{"compound": "hexagonal SnIn₂Pd₆Sb", "space_group": "P6̄m2, No. 187", "method": "PET-OMat-S (machine-learned potential)", "remark": "without LO-TO splitting", "highest zone-center phonon frequency [cm-1]": 226}